Relaxed structures from a DFT study of P on Si's site at the C core of the Lomer edge dislocation in SiC (F-43m)

They can include metastable forms and reference structures, such as a clean host or a free molecule. Learned potentials proposed many of the starting structures, and made any amorphous part.

The defect in the dipole's cell (C280PSi279, charge +1), relaxed in r2SCAN:
560
Lattice="15.3561 -15.482 -1.5404 15.3562 15.482 1.5401 0 0 12.3218" pbc="T T T"
Si 15.315 -13.821 0
C 13.913 -12.653 0
C 16.966 -12.725 0
Si 15.747 -9.398 0
Si 18.827 -9.443 0
Si 12.738 -9.321 0.002
Si 9.721 -9.203 0.013
C 20.431 -8.354 0
C 14.272 -8.267 -0.001
C 17.311 -8.305 0
C 8.187 -8.194 -0.001
C 11.262 -8.218 -0.008
Si 6.649 -5.157 0.001
Si 9.726 -5.157 0.001
Si 12.734 -5.071 0
Si 15.731 -4.989 0
Si 18.82 -4.949 0
Si 21.965 -4.881 0
Si 25.122 -4.882 0
C 8.187 -4.176 0
C 5.178 -4.058 0
C 11.197 -4.058 0
C 14.163 -3.908 0
C 17.214 -3.861 0
C 20.339 -3.79 0
C 26.748 -3.79 0
C 23.544 -3.692 0
Si 7.038 -1.037 0
Si 9.337 -1.038 0
Si 4.177 -0.677 0
Si 12.198 -0.677 0
Si 1.126 -0.583 0
Si 15.249 -0.584 0
Si 18.352 -0.518 0
Si 28.735 -0.518 0
Si 21.545 -0.374 0
Si 25.542 -0.374 0
C 15.066 -14.906 1.54
Si 14.077 -11.565 1.541
Si 17.124 -11.632 1.541
C 18.759 -10.561 1.54
C 15.663 -10.49 1.54
C 12.677 -10.376 1.54
Si 8.188 -7.178 1.544
Si 11.27 -7.189 1.539
Si 14.287 -7.197 1.54
Si 17.325 -7.193 1.54
Si 20.434 -7.205 1.54
Si 23.544 -7.209 1.54
C 6.641 -6.178 1.539
C 9.734 -6.178 1.539
C 12.774 -6.123 1.537
C 15.786 -6.083 1.54
C 18.866 -6.075 1.54
C 21.988 -6.035 1.54
Si 8.187 -3.172 1.541
Si 5.25 -3.015 1.541
Si 11.125 -3.015 1.541
Si 14.04 -2.822 1.54
Si 17.095 -2.76 1.54
Si 20.254 -2.669 1.541
Si 26.834 -2.669 1.541
Si 23.544 -2.54 1.54
C 6.771 -2.048 1.541
C 9.604 -2.048 1.54
C 3.929 -1.759 1.54
C 12.446 -1.759 1.54
C 15.465 -1.671 1.54
C 18.559 -1.611 1.54
C 28.528 -1.611 1.54
C 21.771 -1.479 1.541
C 25.317 -1.479 1.541
Si 6.233 1.435 1.54
Si 10.142 1.435 1.54
Si 3.047 1.597 1.54
Si 13.328 1.597 1.54
Si 16.416 1.661 1.54
Si 19.434 1.754 1.541
Si 27.654 1.754 1.541
Si 22.245 2.076 1.529
Si 24.843 2.076 1.529
C 8.187 2.408 1.54
C 4.778 2.655 1.54
C 11.597 2.655 1.54
C 14.765 2.757 1.54
C 17.818 2.829 1.54
C 20.704 3.046 1.54
C 26.384 3.047 1.54
C 23.544 3.341 1.483
Si 6.622 5.944 1.54
Si 9.753 5.944 1.54
Si 12.904 6.038 1.54
Si 15.985 6.084 1.541
Si 18.994 6.161 1.542
C 8.188 7.11 1.54
C 11.3 7.128 1.54
C 14.42 7.176 1.54
C 17.459 7.215 1.54
C 20.469 7.264 1.532
Si 18.997 10.411 1.54
Si 12.912 10.532 1.54
Si 16 10.493 1.54
C 14.517 11.621 1.54
C 17.568 11.574 1.54
Si 22.01 6.279 1.553
Si 15.316 -13.821 3.081
C 13.916 -12.653 3.081
C 16.968 -12.725 3.081
Si 15.749 -9.397 3.081
Si 18.828 -9.443 3.081
Si 12.74 -9.319 3.081
Si 9.729 -9.207 3.084
C 20.432 -8.353 3.081
C 14.276 -8.265 3.08
C 17.313 -8.305 3.081
C 8.187 -8.198 3.08
C 11.269 -8.211 3.079
Si 6.649 -5.16 3.081
Si 9.726 -5.16 3.081
Si 12.733 -5.073 3.08
Si 15.731 -4.99 3.08
Si 18.82 -4.949 3.081
Si 21.966 -4.881 3.081
Si 25.122 -4.881 3.081
C 8.187 -4.178 3.08
C 5.178 -4.06 3.08
C 11.197 -4.06 3.08
C 14.163 -3.909 3.08
C 17.215 -3.86 3.08
C 20.339 -3.79 3.081
C 26.748 -3.79 3.081
C 23.544 -3.691 3.081
Si 7.038 -1.038 3.081
Si 9.337 -1.038 3.081
Si 4.177 -0.677 3.081
Si 12.198 -0.677 3.081
Si 1.126 -0.584 3.081
Si 15.249 -0.584 3.081
Si 18.353 -0.517 3.08
Si 28.734 -0.517 3.08
Si 21.548 -0.362 3.078
Si 25.54 -0.362 3.078
C 5.896 0.377 3.081
C 10.479 0.376 3.081
C 2.797 0.514 3.081
C 13.578 0.514 3.08
C 16.665 0.576 3.08
C 19.762 0.674 3.08
C 27.325 0.674 3.08
C 22.726 1.085 3.07
C 24.362 1.084 3.07
Si 8.187 3.576 3.081
Si 4.907 3.761 3.081
Si 11.468 3.76 3.081
Si 14.607 3.849 3.081
Si 17.655 3.917 3.082
Si 20.603 4.098 3.084
Si 26.484 4.098 3.084
Si 23.544 4.295 3.079
C 6.596 4.782 3.08
C 9.779 4.782 3.08
C 12.972 4.921 3.081
C 16.068 4.992 3.081
C 19.054 5.106 3.08
C 22.014 5.264 3.079
C 25.074 5.264 3.079
Si 11.297 8.277 3.081
Si 14.406 8.288 3.081
Si 17.444 8.285 3.08
Si 20.461 8.293 3.079
C 9.743 9.446 3.081
C 12.865 9.407 3.081
C 15.945 9.398 3.08
C 18.957 9.359 3.078
Si 14.636 12.723 3.081
Si 17.691 12.66 3.08
C 16.266 13.811 3.08
C 15.066 -14.907 4.621
Si 14.077 -11.565 4.621
Si 17.124 -11.632 4.621
C 18.759 -10.561 4.621
C 15.664 -10.49 4.621
C 12.678 -10.375 4.621
Si 8.188 -7.182 4.621
Si 11.273 -7.187 4.621
Si 14.288 -7.196 4.621
Si 17.326 -7.193 4.621
Si 20.435 -7.205 4.621
Si 23.544 -7.209 4.621
C 6.641 -6.178 4.621
C 9.734 -6.178 4.621
C 12.777 -6.121 4.621
C 15.787 -6.083 4.621
C 18.867 -6.074 4.621
C 21.988 -6.035 4.621
Si 8.188 -3.173 4.621
Si 5.25 -3.016 4.621
Si 11.125 -3.016 4.621
Si 14.04 -2.823 4.621
Si 17.095 -2.759 4.621
Si 20.255 -2.665 4.62
Si 26.832 -2.665 4.62
Si 23.544 -2.536 4.62
C 6.771 -2.049 4.621
C 9.604 -2.049 4.621
C 3.929 -1.759 4.621
C 12.446 -1.759 4.621
C 15.464 -1.672 4.621
C 18.559 -1.611 4.621
C 28.528 -1.611 4.62
C 21.773 -1.473 4.619
C 25.315 -1.473 4.619
Si 6.234 1.435 4.621
Si 10.141 1.435 4.621
Si 3.048 1.597 4.621
Si 13.327 1.597 4.621
Si 16.415 1.661 4.621
Si 19.435 1.757 4.622
Si 27.653 1.757 4.622
Si 22.251 2.087 4.621
Si 24.836 2.087 4.621
C 8.187 2.408 4.621
C 4.779 2.655 4.621
C 11.596 2.655 4.621
C 14.763 2.756 4.621
C 17.815 2.829 4.621
C 20.7 3.048 4.621
C 26.388 3.048 4.621
C 23.544 3.322 4.611
Si 6.622 5.944 4.621
Si 9.753 5.944 4.621
Si 12.903 6.039 4.621
Si 15.982 6.085 4.621
Si 18.991 6.163 4.622
Si 22.002 6.275 4.624
C 8.188 7.11 4.621
C 11.299 7.129 4.621
C 14.418 7.177 4.621
C 17.455 7.217 4.621
C 20.462 7.271 4.619
Si 18.998 10.409 4.62
Si 12.911 10.533 4.621
Si 16 10.492 4.621
C 14.517 11.621 4.621
C 17.568 11.573 4.62
Si 15.316 -13.821 6.161
C 13.916 -12.653 6.161
C 16.968 -12.725 6.161
Si 15.749 -9.397 6.161
Si 18.828 -9.443 6.161
Si 12.74 -9.319 6.16
Si 9.729 -9.207 6.158
C 20.432 -8.353 6.161
C 14.276 -8.265 6.161
C 17.313 -8.305 6.161
C 8.187 -8.198 6.162
C 11.269 -8.211 6.162
Si 6.649 -5.16 6.161
Si 9.726 -5.16 6.161
Si 12.734 -5.073 6.162
Si 15.731 -4.989 6.161
Si 18.821 -4.948 6.161
Si 21.966 -4.88 6.161
Si 25.121 -4.88 6.161
C 8.187 -4.178 6.161
C 5.178 -4.06 6.161
C 11.197 -4.06 6.161
C 14.163 -3.908 6.162
C 17.215 -3.86 6.161
C 20.341 -3.787 6.161
C 26.747 -3.787 6.161
C 23.544 -3.689 6.161
Si 7.038 -1.038 6.161
Si 9.337 -1.038 6.161
Si 4.177 -0.677 6.161
Si 12.198 -0.677 6.161
Si 1.126 -0.584 6.161
Si 15.249 -0.584 6.161
Si 18.353 -0.516 6.161
Si 28.735 -0.516 6.161
Si 21.548 -0.363 6.161
Si 25.539 -0.363 6.161
C 5.896 0.377 6.161
C 10.479 0.376 6.161
C 2.798 0.514 6.161
C 13.577 0.514 6.161
C 16.665 0.575 6.161
C 19.761 0.674 6.161
C 27.326 0.674 6.161
C 22.725 1.073 6.161
C 24.362 1.073 6.161
Si 8.187 3.576 6.161
Si 4.907 3.761 6.161
Si 11.468 3.76 6.161
Si 14.607 3.849 6.161
Si 17.654 3.917 6.161
Si 20.604 4.1 6.161
Si 26.483 4.1 6.161
Si 23.544 4.288 6.161
C 6.596 4.782 6.161
C 9.779 4.782 6.161
C 12.972 4.921 6.161
C 16.067 4.992 6.161
C 19.053 5.107 6.161
C 22.013 5.265 6.161
C 25.074 5.266 6.161
Si 11.296 8.277 6.161
Si 14.405 8.289 6.161
Si 17.443 8.286 6.161
Si 20.458 8.295 6.161
C 9.743 9.447 6.161
C 12.864 9.408 6.161
C 15.944 9.399 6.161
C 18.954 9.361 6.161
Si 14.636 12.723 6.161
Si 17.691 12.659 6.161
C 16.267 13.81 6.161
C 15.065 -14.906 7.701
Si 14.077 -11.565 7.7
Si 17.124 -11.633 7.701
C 18.759 -10.561 7.701
C 15.663 -10.49 7.701
C 12.677 -10.376 7.701
Si 8.188 -7.178 7.698
Si 11.27 -7.189 7.702
Si 14.287 -7.197 7.701
Si 17.325 -7.193 7.701
Si 20.435 -7.205 7.701
Si 23.544 -7.209 7.701
C 6.641 -6.178 7.702
C 9.734 -6.178 7.702
C 12.774 -6.123 7.704
C 15.786 -6.083 7.702
C 18.867 -6.074 7.701
C 21.988 -6.035 7.701
Si 8.187 -3.172 7.701
Si 5.25 -3.015 7.701
Si 11.125 -3.015 7.701
Si 14.04 -2.822 7.701
Si 17.095 -2.759 7.701
Si 20.255 -2.665 7.702
Si 26.832 -2.665 7.702
Si 23.544 -2.536 7.702
C 6.771 -2.048 7.701
C 9.604 -2.048 7.701
C 3.929 -1.759 7.701
C 12.446 -1.758 7.701
C 15.465 -1.671 7.701
C 18.559 -1.61 7.701
C 28.528 -1.611 7.701
C 21.773 -1.473 7.703
C 25.315 -1.473 7.703
Si 6.234 1.435 7.701
Si 10.141 1.435 7.701
Si 3.048 1.597 7.701
Si 13.327 1.597 7.701
Si 16.415 1.661 7.701
Si 19.435 1.757 7.7
Si 27.653 1.757 7.7
Si 22.251 2.087 7.701
Si 24.836 2.087 7.701
C 8.187 2.408 7.701
C 4.779 2.655 7.701
C 11.596 2.655 7.701
C 14.763 2.756 7.701
C 17.815 2.829 7.701
C 20.7 3.048 7.701
C 26.388 3.048 7.701
C 23.544 3.322 7.71
Si 6.622 5.944 7.701
Si 9.753 5.944 7.701
Si 12.903 6.039 7.701
Si 15.982 6.085 7.701
Si 18.991 6.163 7.7
Si 22.002 6.275 7.698
C 8.188 7.11 7.701
C 11.299 7.129 7.701
C 14.418 7.177 7.701
C 17.455 7.217 7.702
C 20.462 7.271 7.703
Si 18.997 10.409 7.702
Si 12.91 10.534 7.701
Si 16 10.493 7.701
C 14.516 11.622 7.701
C 17.568 11.573 7.702
Si 15.315 -13.821 9.241
C 13.913 -12.653 9.241
C 16.966 -12.725 9.241
Si 15.747 -9.398 9.241
Si 18.827 -9.443 9.241
Si 12.738 -9.321 9.24
Si 9.721 -9.203 9.228
C 20.431 -8.354 9.241
C 14.272 -8.267 9.242
C 17.311 -8.305 9.241
C 8.187 -8.194 9.243
C 11.262 -8.218 9.25
Si 6.649 -5.157 9.241
Si 9.726 -5.157 9.241
Si 12.734 -5.071 9.242
Si 15.731 -4.989 9.241
Si 18.82 -4.949 9.241
Si 21.966 -4.881 9.241
Si 25.122 -4.881 9.241
C 8.187 -4.176 9.241
C 5.178 -4.058 9.242
C 11.197 -4.058 9.242
C 14.163 -3.907 9.242
C 17.214 -3.86 9.241
C 20.339 -3.79 9.241
C 26.748 -3.79 9.241
C 23.544 -3.691 9.241
Si 7.038 -1.038 9.241
Si 9.337 -1.038 9.241
Si 4.177 -0.677 9.241
Si 12.198 -0.676 9.241
Si 1.126 -0.583 9.242
Si 15.249 -0.583 9.241
Si 18.353 -0.517 9.241
Si 28.734 -0.517 9.241
Si 21.548 -0.362 9.244
Si 25.54 -0.362 9.244
C 5.896 0.377 9.241
C 10.479 0.377 9.241
C 2.797 0.515 9.242
C 13.578 0.515 9.242
C 16.666 0.576 9.242
C 19.762 0.674 9.242
C 27.325 0.674 9.242
Si 8.187 3.576 9.242
Si 4.907 3.76 9.241
Si 11.468 3.76 9.241
Si 14.607 3.849 9.241
Si 17.655 3.917 9.24
Si 20.603 4.098 9.238
Si 26.484 4.098 9.238
Si 23.544 4.295 9.243
C 6.596 4.782 9.241
C 9.779 4.782 9.242
C 12.972 4.92 9.241
C 16.068 4.992 9.241
C 19.054 5.106 9.242
C 22.014 5.264 9.243
C 25.074 5.264 9.243
Si 11.296 8.277 9.241
Si 14.406 8.289 9.241
Si 17.444 8.285 9.242
Si 20.461 8.293 9.242
C 9.743 9.447 9.241
C 12.864 9.407 9.241
C 15.945 9.399 9.242
C 18.957 9.359 9.244
Si 14.636 12.723 9.242
Si 17.691 12.66 9.242
C 16.266 13.811 9.242
C 22.726 1.085 9.251
C 24.362 1.085 9.252
C 15.065 -14.906 10.782
Si 14.069 -11.566 10.782
Si 17.12 -11.633 10.782
C 18.756 -10.561 10.782
C 15.656 -10.49 10.782
C 12.66 -10.375 10.782
Si 8.188 -7.174 10.782
Si 11.271 -7.184 10.782
Si 14.287 -7.196 10.782
Si 17.324 -7.193 10.781
Si 20.434 -7.205 10.781
Si 23.544 -7.209 10.781
C 6.641 -6.175 10.782
C 9.734 -6.175 10.782
C 12.775 -6.121 10.782
C 15.786 -6.083 10.782
C 18.866 -6.075 10.781
C 21.988 -6.035 10.781
Si 8.187 -3.171 10.782
Si 5.251 -3.014 10.782
Si 11.124 -3.014 10.782
Si 14.04 -2.821 10.782
Si 17.095 -2.759 10.782
Si 20.254 -2.669 10.781
Si 26.834 -2.669 10.781
Si 23.544 -2.54 10.781
C 6.771 -2.047 10.782
C 9.604 -2.048 10.782
C 3.929 -1.758 10.782
C 12.446 -1.758 10.782
C 15.465 -1.671 10.782
C 18.559 -1.611 10.782
C 28.528 -1.611 10.781
C 21.771 -1.479 10.781
C 25.317 -1.479 10.781
Si 6.233 1.435 10.782
Si 10.142 1.435 10.782
Si 3.047 1.597 10.782
Si 13.328 1.597 10.782
Si 16.417 1.661 10.782
Si 19.434 1.754 10.781
Si 27.654 1.754 10.781
Si 22.245 2.076 10.792
Si 24.843 2.076 10.792
C 8.187 2.408 10.782
C 4.778 2.655 10.782
C 11.597 2.655 10.782
C 14.765 2.757 10.782
C 17.818 2.829 10.782
C 20.704 3.046 10.782
C 26.384 3.046 10.781
C 23.544 3.341 10.839
Si 6.622 5.944 10.782
Si 9.753 5.944 10.782
Si 12.904 6.038 10.782
Si 15.985 6.084 10.781
Si 18.994 6.161 10.78
Si 22.01 6.279 10.768
C 8.188 7.11 10.782
C 11.3 7.128 10.782
C 14.42 7.176 10.782
C 17.459 7.215 10.782
C 20.469 7.264 10.79
Si 18.997 10.411 10.782
Si 12.911 10.533 10.781
Si 16 10.493 10.782
C 14.517 11.622 10.782
C 17.568 11.574 10.782
C 5.895 0.377 12.322
C 10.48 0.377 12.322
C 2.797 0.515 12.322
C 13.578 0.515 12.322
C 16.666 0.576 12.322
C 19.762 0.673 12.322
C 27.325 0.673 12.322
C 22.724 1.062 12.322
C 24.363 1.062 12.322
Si 8.187 3.576 12.322
Si 4.905 3.76 12.322
Si 11.469 3.76 12.322
Si 14.611 3.849 12.322
Si 17.662 3.916 12.322
Si 20.606 4.082 12.322
Si 26.481 4.083 12.322
P 23.544 4.279 12.322
C 6.595 4.782 12.322
C 9.78 4.782 12.322
C 12.975 4.92 12.322
C 16.075 4.991 12.322
C 19.071 5.107 12.322
C 22.069 5.234 12.322
C 25.018 5.234 12.322
Si 11.297 8.277 12.322
Si 14.407 8.288 12.322
Si 17.445 8.286 12.322
Si 20.461 8.298 12.322
C 9.743 9.446 12.322
C 12.865 9.407 12.322
C 15.945 9.398 12.322
C 18.956 9.361 12.322
Si 14.636 12.723 12.322
Si 17.691 12.661 12.322
C 16.266 13.811 12.322
